Simulation summary

GGA-PBE run on GePd4 (I4/m, #87) finished: shear modulus of elasticity = 37.2 GPa, Young's modulus of elasticity = 103 GPa